Calculated properties

| Crystal | System | Theory | Remark | Result |
|---|---|---|---|---|
| amorphous In-Ga-Zn oxide (In:Ga:Zn = 5:1:3) | In atom (bonded to 5 O; 3.35 Å from the defect) at an O vacancy holding one H (charge -1; as H on metal; the missing O was bonded to 3 In and 1 Zn; nearest metals In at 1.7 Å, Zn at 2.1 Å, In at 2.5 Å, In at 2.6 Å and In at 3.4 Å) | LAK on r2SCAN geometries | such values missed their lab check, which had only other elements; a learned potential made the glass; it may ionize in a larger cell; metals trap two of the electrons, and in HSE06 such forms are almost never as stable as charge +1 | indium-115 quadrupolar coupling C_Q -127 MHz |
| amorphous oxide with a metal composition of In:Ga:Zn = 4:2:3 | In atom (bonded to 5 O at 2.09 to 2.18 Å), defect-free, quenched sample 3 | HSE06 on r2SCAN geometries | such values missed their lab check, which had only other elements; a learned potential made the glass | indium-115 quadrupolar coupling C_Q 239 MHz |
| amorphous oxide with a metal composition of In:Ga:Zn = 3:1:2 | In atom (bonded to 6 O; 2.61 Å from the defect) at interstitial H (charge +1; as a hydroxyl; nearest metals In at 2.6 Å, In at 2.6 Å, In at 2.7 Å, In at 3.1 Å and In at 3.3 Å) | LAK on r2SCAN geometries | such values missed their lab check, which had only other elements; a learned potential made the glass | indium-115 quadrupolar coupling C_Q 182 MHz |
| low-density a-InGaZnO4 model with ρ = 5.53 g·cm⁻³ | In atom (bonded to 5 O at 2.05 to 2.38 Å), defect-free, quenched sample 3 | r2SCAN meta-GGA | such values missed their lab check, which had only other elements; a learned potential made the glass | indium-115 quadrupolar coupling C_Q 152 MHz; quadrupole asymmetry parameter η 0.67 |
| non-crystalline In-Zn oxide of metal composition In:Zn = 1:2 | In atom (bonded to 6 O; 3.61 Å from the defect) at an O vacancy holding two H (charge 0; as two H on metals; the missing O was bonded to 4 In; nearest metals In at 2.3 Å, In at 2.6 Å, In at 2.6 Å, In at 2.8 Å and Zn at 3.0 Å) | HSE06 on r2SCAN geometries | such values missed their lab check, which had only other elements; a learned potential made the glass | indium-115 quadrupolar coupling C_Q -235 MHz |
| amorphous oxide with a metal composition of In:Ga:Zn = 2:1:1 | In atom (bonded to 6 O; 3.81 Å from the defect) at an O vacancy (charge 0; the missing O was bonded to 4 In; nearest metals In at 1.9 Å, In at 2.2 Å, In at 2.6 Å, In at 2.7 Å and Zn at 3.2 Å) | r2SCAN meta-GGA | such values missed their lab check, which had only other elements; a learned potential made the glass | indium-115 quadrupolar coupling C_Q 243 MHz; quadrupole asymmetry parameter η 0.79 |
| amorphous oxide with a metal composition of In:Ga:Zn = 4:1:1 | In atom (bonded to 6 O; 2.71 Å from the defect) at an O vacancy (charge 0; the missing O was bonded to 4 In; nearest metals In at 1.7 Å, In at 1.9 Å, In at 2.4 Å, In at 2.7 Å and In at 3.5 Å) | HSE06 on r2SCAN geometries | such values missed their lab check, which had only other elements; a learned potential made the glass | indium-115 quadrupolar coupling C_Q 244 MHz |
| non-crystalline In-Zn oxide of metal composition In:Zn = 1:1 | In atom (bonded to 5 O; 3.62 Å from the defect) at an O vacancy holding one H (charge +1; as H on metal; the missing O was bonded to 1 In and 3 Zn; nearest metals Zn at 1.9 Å, Zn at 2.0 Å, Zn at 2.2 Å, In at 2.4 Å and Zn at 3.0 Å) | LAK on r2SCAN geometries | such values missed their lab check, which had only other elements; a learned potential made the glass | indium-115 quadrupolar coupling C_Q -311 MHz |
| amorphous oxide with a metal composition of In:Ga:Zn = 2:1:2 | In atom (bonded to 6 O; 2.87 Å from the defect) at interstitial H (charge +1; as a hydroxyl; nearest metals In at 2.5 Å, Ga at 2.7 Å, In at 2.7 Å, In at 2.9 Å and Ga at 2.9 Å) | LAK on r2SCAN geometries | such values missed their lab check, which had only other elements; a learned potential made the glass | indium-115 quadrupolar coupling C_Q -184 MHz |
| In2O3 (amorphous) | In atom (bonded to 6 O; 3.98 Å from the defect) at interstitial H (charge -1; as a hydroxyl; nearest metals In at 2.5 Å, In at 2.5 Å, In at 2.6 Å, In at 2.8 Å and In at 2.8 Å) | r2SCAN meta-GGA | such values missed their lab check, which had only other elements; a learned potential made the glass; it may ionize in a larger cell; metals trap two of the electrons, and in HSE06 such forms are almost never as stable as charge +1; includes a lasting rearrangement of the glass | indium-115 quadrupolar coupling C_Q -217 MHz; quadrupole asymmetry parameter η 0.77 |
| amorphous oxide with a metal composition of In:Ga:Zn = 5:1:6 | In atom (with a share of the trapped electrons; neighbours O at 2.08, 2.12 and 2.17 Å; nearest metal Zn at 2.58 Å; 1.5 Å from the defect) at an O vacancy (charge 0; the missing O was bonded to 1 In and 3 Zn; nearest metals In at 1.5 Å, Zn at 1.8 Å, Zn at 1.9 Å, Zn at 2.6 Å and Zn at 3.0 Å) | r2SCAN meta-GGA | such values missed their lab check, which had only other elements; a learned potential made the glass | indium-115 quadrupolar coupling C_Q -227 MHz; quadrupole asymmetry parameter η 0.59 |
| amorphous In-Ga-Zn oxide (In:Ga:Zn = 1:1:2) | In atom (bonded to 6 O at 2.11 to 2.37 Å), defect-free, quenched sample 4 | r2SCAN with semicore states | such values missed their lab check, which had only other elements; a learned potential made the glass; the sign means little, as η is near 1 | indium-115 quadrupolar coupling C_Q 161 MHz |
| amorphous In-Ga-Zn oxide (In:Ga:Zn = 2:1:3) | In atom (bonded to 6 O; to 5 O without the defect; 3.23 Å from the defect) at interstitial H (charge +1; as a hydroxyl; nearest metals Zn at 2.4 Å, Zn at 2.4 Å, In at 2.7 Å, In at 2.8 Å and In at 2.8 Å) | LAK on r2SCAN geometries | such values missed their lab check, which had only other elements; a learned potential made the glass | indium-115 quadrupolar coupling C_Q 250 MHz |
| amorphous oxide with a metal composition of In:Ga:Zn = 1:1:4 | In atom (neighbours O at 2.04, 2.08, 2.09, 2.21 and 2.35 Å; nearest metal In at 3.12 Å; 2.43 Å from the defect) at an O vacancy (charge +2; the missing O was bonded to 2 In and 2 Zn; nearest metals Zn at 2.4 Å, In at 2.4 Å, In at 2.4 Å, Zn at 2.9 Å and Zn at 3.4 Å) | r2SCAN meta-GGA | such values missed their lab check, which had only other elements; a learned potential made the glass | indium-115 quadrupolar coupling C_Q -207 MHz; quadrupole asymmetry parameter η 0.74 |
| amorphous In-Ga-Zn oxide (In:Ga:Zn = 3:1:1) | In atom (bonded to 5 O; 2.95 Å from the defect) at interstitial H (charge -1; as a hydroxyl; nearest metals In at 2.4 Å, In at 2.5 Å, In at 2.9 Å, Ga at 2.9 Å and Ga at 3.3 Å) | LAK on r2SCAN geometries | such values missed their lab check, which had only other elements; a learned potential made the glass; metals trap two of the electrons, and in HSE06 such forms are almost never as stable as charge +1 | indium-115 quadrupolar coupling C_Q 159 MHz |
| amorphous oxide with a metal composition of In:Ga:Zn = 10:1:1 | In atom (bonded to 6 O; 3.66 Å from the defect) (the lower in coupling of 2 such) at an O vacancy holding two H (charge 0; as two H on metals; the missing O was bonded to 4 In; nearest metals In at 2.1 Å, In at 2.2 Å, In at 2.3 Å, In at 2.3 Å and In at 3.4 Å) | LAK on r2SCAN geometries | such values missed their lab check, which had only other elements; a learned potential made the glass | indium-115 quadrupolar coupling C_Q -193 MHz |